elementary step *CH + *O → *C + *OH over Ru(101̄1) by harmonic transition-state theory on rev-vdW-DF2 (remark: this method missed its lab check on barriers) => log10 of the forward rate constant in s⁻¹ (200 °C, per site at unit coverages) -5.2, log10 of the forward rate constant in s⁻¹ (300 °C, per site at unit coverages) -2.0, log10 of the forward rate constant in s⁻¹ (400 °C, per site at unit coverages) 0.3, log10 of the backward rate constant in s⁻¹ (300 °C, per site at unit coverages) 2.0
loss of one Br atom from adsorbed Al(C₂H₅)Br₂ to the surface, forming Al(C₂H₅)Br* and Br*, on Al-terminated Al₃Ta(110) by harmonic transition-state theory on rev-vdW-DF2 (remark: this method missed its lab check on barriers; no saddle was found on the path) => log10 of the forward rate constant in s⁻¹ (200 °C) 9.6, log10 of the forward rate constant in s⁻¹ (300 °C) 10.4, log10 of the forward rate constant in s⁻¹ (400 °C) 10.9, log10 of the reaction probability per collision from the gas (300 °C) 0.0
bond scission of adsorbed Al(C₂H₅)₃ that gives Al(C₂H₅)₂* and C₂H₅* on the Al-terminated (100) surface of RuAl by harmonic transition-state theory on rev-vdW-DF2 (remark: this method missed its lab check on barriers) => log10 of the forward rate constant in s⁻¹ (200 °C) 5.4, log10 of the forward rate constant in s⁻¹ (300 °C) 6.8, log10 of the forward rate constant in s⁻¹ (400 °C) 7.8, log10 of the backward rate constant in s⁻¹ (300 °C, per site at unit coverages) 8.1, log10 of the reaction probability per collision from the gas (300 °C) 0.0
conversion of [Zr(C₂H₄NO₂)(OH)₃(H₂O)] to [Zr(C₂H₄NO₂)₂(OH)₂(H₂O)] in water with uptake of C₂H₅NO₂ and release of H₂O, ligand, in any protonation state: glycinate by PBE0-D3(BJ)/SMD//B3LYP-D4 with no outer waters (remark: not checked against measurements, and ωB97M-V/SMD's mean absolute error on binding constants is 8.1 log units) => log10 of the equilibrium constant at 25 °C 2.8
InMe3 adsorbed on bare monoclinic HfO2(001), non-dissociative adsorption, θ = 0.95 nm⁻² by rev-vdW-DF2//r2SCAN+rVV10 (remark: not checked against measurements; the surface is metastable, as it has a lower form) => adsorption energy (negative if bound) -1.30 eV
the reaction Rh(C2H4)2(acac)* + O* → Rh(CH3C(O)CHC(CH2)O)(C2H4)2* + OH* on Rh(111), acac: acetylacetonate by harmonic transition-state theory on optB88-vdW//rev-vdW-DF2 (remark: the same calculation in rev-vdW-DF2 missed its lab check on barriers) => log10 of the forward rate constant in s⁻¹ (200 °C, per site at unit coverages) 3.0, log10 of the forward rate constant in s⁻¹ (300 °C, per site at unit coverages) 4.7, log10 of the forward rate constant in s⁻¹ (400 °C, per site at unit coverages) 6.0, log10 of the backward rate constant in s⁻¹ (300 °C, per site at unit coverages) 3.6
clean W(110), N atom (in C6H15NSi; bonded to 2 C and Si, and to W of the surface) of reacted SiH3(NiPr2) (split into C6H16NSi (on W) and H (on W)), adsorbed at a surface density of 0.88 × 10¹⁴ per cm² by PBEsol ΔSCF on r2SCAN+rVV10 geometries (remark: not checked against measurements; other products may be lower) => core-level N 1s binding-energy shift (relative to N bonded to 2 C and Si in gaseous SiH3(NiPr2), after adding the adsorbate-free surface's work function) -0.14 eV
CuMg₂ (Fddd, #70), crystal structure from r²SCAN, cell edges a, b, c in order of increasing length by DFT-HSE06 => product ρλ of resistivity and mean free path (constant mean free path, along a) 11.9 ×10⁻¹⁶ Ω m², product ρλ of resistivity and mean free path (constant mean free path, along b) 14.2 ×10⁻¹⁶ Ω m², product ρλ of resistivity and mean free path (constant mean free path, along c) 16.8 ×10⁻¹⁶ Ω m², product ρλ of resistivity and mean free path (constant mean free path, from the conductivity's mean over directions) 14.0 ×10⁻¹⁶ Ω m²
reaction Ru(CO)(PH₃)(g) + e⁻ → Ru(CO)(g) + PH₃⁺(g) + 2e⁻ by B2GP-PLYP-D3(BJ)//ωB97X-D3(BJ) (remark: not checked against measurements; a ground state's spin is unsure) => thermochemical threshold energy at 0 K 11.06 eV
polar orthorhombic (Pca21) Hf0.5Zr0.5O2 with Cd on 9.38% of the cation sites and compensating vacancies on 4.69% of the O sites, stress-free, one quasi-random Zr15Hf14Cd3O61 cell by r2SCAN+rVV10 (remark: not checked against measurements; the polar phase is strongly distorted; a more distorted form of the stress-free polar phase is lower) => calculated band gap (counting any defect levels) 3.75 eV
gas-phase dissociation Rh(EtCp)(CO)2⁻ → Rh(EtCp)(CO)⁻ + CO by ωB97M-V//ωB97X-D3(BJ) (remark: not checked against measurements) => dissociation energy at 0 K 1.13 eV
Si(111) with a full layer of H, one on each top Si atom, etch step (*Si)3SiH + F2(g) → (*Si)3SiF + HF(g) (F2 replacing H), 1.15 nm^2 surface supercell by RPBE//r2SCAN+rVV10 (remark: r2SCAN+rVV10 missed its lab check on barriers; a lower path may exist; no saddle was found) => overall barrier (largest rise from any state to a later one, desorption included) 0.00 eV
alpha-aluminum(III) oxide, Sb-on-Al substitution, charge -3, spin 1/2, about C1 symmetry, nucleus: O with 3 Al at 1.80 to 1.86 Å and 1 Sb at 2.12 Å, 2.12 Å from the atom with the most spin by PBEsol on HSE06 geometries (remark: this charge is never the stable one) => isotropic ¹⁷O hyperfine coupling a -59.4 MHz, axial ¹⁷O hyperfine coupling b (A∥ = a + 2b) -10.1 MHz, quadrupole coupling eQVzz/h of ¹⁷O -1.65 MHz, net spin on the atom (in its Voronoi cell) 0.077 electrons
Sb in place of one Si atom 2.5 Å below the Si-terminated tetragonal WSi2(112) surface by r2SCAN+rVV10 on rescaled rev-vdW-DF2 geometries (remark: the same calculation in rev-vdW-DF2 missed its lab check on pure metals; metastable, as a structure with a displaced host atom lies lower) => substitution energy (Sb taken from gaseous SbH3 minus 3/2 H2, Si returned to solid Si) 1.02 eV, segregation energy (from the like site 4.4 Å deep, negative if this site is favored) 0.29 eV
1L MoSSe (Se-Mo-S, Se side down) on 1L WSe₂ in the AbA CbC configuration, sites labeled bottom to top, uppercase for anions and lowercase for cations, strained to the same lattice parameter by optB86b-vdW (remark: not checked against measurements) => electrostatic potential step (vacuum above minus below) -769.7 mV, interlayer shear mode of rigid layers 10.8 cm-1, interlayer breathing mode of rigid layers 26.3 cm-1
InGaZnO₄ in the amorphous state, Ga atom (bonded to 4 O; to 5 O without the defect; 3.88 Å from the defect) at interstitial H (charge -1; as H on metal; nearest metals Zn at 1.7 Å, Zn at 1.8 Å, In at 2.2 Å, Zn at 2.5 Å and In at 3.2 Å) by DFT-r2SCAN (remark: not checked against measurements; a learned potential made the glass; usually not the lowest form at this charge; without the cell's charged background, about 0.2 eV higher per unit of positive charge; with the core hole its sign may differ) => initial-state Ga 1s binding-energy shift (relative to its element's mean in the defect-free film) -0.04 eV, initial-state Ga 1s binding-energy shift (relative to the same atom without the defect) -0.14 eV
Al occupying an interfacial Ti site in the coherent C54 TiSi₂(001)/O-terminated α-quartz SiO₂(0001) heterostructure, solute coverage of one atom per 0.59 nm², surface unit cells matched 1:1, relative rotation 0.1°, -2.9% and -3.4% strain on SiO₂, a < b < c setting by DFT-PBEsol (remark: the same calculation in r2SCAN missed its lab check; an idealized interface, with no sites tried inside the SiO2; the fracture surfaces are metastable; the conductor would break within itself first; the bare oxygen-rich face may have a lower form) => Rice-Wang change in the work of separation per solute atom (negative if embrittling) (solute on the TiSi2 fracture surface) -0.70 eV
Ga₂O₃ in the amorphous state, random atom, without defects by r2SCAN ΔSCF (remark: not checked against measurements; a learned potential made the glass) => core-level Ga 2p binding-energy shift (relative to its element's mean in the defect-free film, mean over 8 sites) 0.06 eV, core-level Ga 2p binding-energy shift (relative to its element's mean in the defect-free film, lowest of 8 sites) -0.20 eV, core-level Ga 2p binding-energy shift (relative to its element's mean in the defect-free film, highest of 8 sites) 0.29 eV, scatter (1σ) of the core-level Ga 2p binding-energy shift (over 8 sites) 0.17 eV, core-level Ga 2p binding-energy shift (relative to its element's mean in the defect-free film, mean over the 4 sites where it's bonded to 4 O) 0.18 eV, core-level Ga 2p binding-energy shift (relative to its element's mean in the defect-free film, mean over the 3 sites where it's bonded to 5 O) -0.05 eV
gaseous Ir(acac)(CO)⁺, doublet, cation of: (acetylacetonato)(carbonyl)iridium by ωB97X-D3(BJ) => Hirshfeld charge on the Ir atom 0.58 e, Hirshfeld charge on the acetylacetonato ligand 0.25 e, Hirshfeld charge on the carbonyl ligand 0.18 e, Hirshfeld spin population on the Ir atom 0.98, Hirshfeld spin population on the acetylacetonato ligand 0.01, Hirshfeld spin population on the carbonyl ligand 0.00
gas-phase reaction AuMe3(PH3) → AuMe3 + PH3 by a collision-limit estimate on CCSD(T)//PBE0-D3(BJ) (remark: not checked against measurements) => log10 of an upper bound on the high-pressure rate constant in s⁻¹ (200 °C) 5.3, log10 of an upper bound on the high-pressure rate constant in s⁻¹ (300 °C) 7.4, log10 of an upper bound on the high-pressure rate constant in s⁻¹ (400 °C) 8.9
gas-phase dissociative ionization e⁻ + WOF4(NHMe2) → WOF4⁺ + HNMe2 + 2 e⁻ by r2SCAN-D4//ωB97X-D3(BJ) (remark: not checked against measurements) => thermochemical threshold energy at 0 K 13.74 eV
HBr on Mo(111) by rev-vdW-DF2 => zero-point energy change on adsorption 0.02 eV, net Bader charge on the adsorbate -0.08 e, work function change on adsorption (one adsorbate per 1.2 nm²) -0.33 eV, highest harmonic wavenumber of the adsorbate 2080 cm-1
amorphous In-Ga-Zn-O (In:Ga:Zn = 1:3:6), Zn atom (bonded to 4 O; 3.28 Å from the defect) at an O vacancy (charge +2; the missing O was bonded to 2 Ga and 2 Zn; nearest metals Zn at 2.4 Å, Ga at 2.4 Å, Zn at 2.5 Å, Ga at 3.0 Å and Zn at 3.1 Å) by DFT-r2SCAN (remark: not checked against measurements; a learned potential made the glass; without the cell's charged background, about 0.2 eV higher per unit of positive charge; with the core hole its sign may differ) => initial-state Zn 1s binding-energy shift (relative to its element's mean in the defect-free film) -0.21 eV, initial-state Zn 1s binding-energy shift (relative to the same atom without the defect) -0.18 eV
In4AsP3 (P-43m), interstitial O, an ordered alloy, with the pure elements as reservoirs by r2SCAN+rVV10 with HSE06 band edges (remark: a lower state may be missing; not checked against measurements) => formation energy with Fermi level in mid gap -1.38 eV, most stable charge with Fermi level in mid gap 0.00 e